Crystal  Case  Method  Result
the reaction CH3CH(CH3)OH* → CH3CH(CH2)OH* + H* on Rh(111) precovered with 1.3 hfac per nm²  1.57 nm² cell, hfac: hexafluoroacetylacetonate  rev-vdW-DF2  breaking C-H bond distance at the TS 1.54 angstrom; rigid-slab imaginary frequency at the first-order saddle point, given as a positive number 911 cm^-1; Bader charge on the adsorbate in the transition state (net) 0.15 e; ΔZPE‡ (forward) -0.15 eV
cyclo[C(CH₂CH₃)CH₂CH₂CH₂CH₂]* → cyclo[C(CH₂CH₃)CH₂CH₂CH₂CH]* + H* on the Al-terminated (101̄1) surface of Ni₂Al₃  -  rev-vdW-DF2  breaking C-H bond distance at the TS 1.85 angstrom; rigid-slab imaginary frequency at the first-order saddle point, given as a positive number 418 cm^-1; Bader charge on the adsorbate in the transition state (net) -0.86 e; ΔZPE‡ (forward) -0.15 eV
decomposition of CH₃CH(CH₃)NCHCH* into CH₃CH(CH₂)NCHCH* and H* over Ni/Si-terminated NiSi(010) (lattice constants ordered b < a < c)  -  rev-vdW-DF2  breaking C-H bond distance at the TS 1.55 angstrom; rigid-slab imaginary frequency at the first-order saddle point, given as a positive number 731 cm^-1; Bader charge on the adsorbate in the transition state (net) -1.49 e; ΔZPE‡ (forward) -0.15 eV
reaction Ru(dmpd)2* → Ru(CH3C(CH2)CHC(CH2)CH2)(dmpd)* + H* on Ru(10-15) precovered with 1.2 dmpd per nm²  1.69 nm² cell, dmpd: 2,4-dimethylpentadienyl  rev-vdW-DF2  breaking C-H bond distance at the TS 1.51 angstrom; rigid-slab imaginary frequency at the first-order saddle point, given as a positive number 646 cm^-1; Bader charge on the adsorbate in the transition state (net) -1.04 e; ΔZPE‡ (forward) -0.14 eV
reaction Pt(MeCp)(CH3)3* + O* → Pt(cyclo[C(CH2)CHCHCHCH])(CH3)3* + OH* on Pt(111)  -  rev-vdW-DF2  breaking C-H bond distance at the TS 1.37 angstrom; forming H-O bond distance at the TS 1.21 angstrom; rigid-slab imaginary frequency at the first-order saddle point, given as a positive number 1090 cm^-1; Bader charge on the adsorbate in the transition state (net) -0.26 e; ΔZPE‡ (forward) -0.12 eV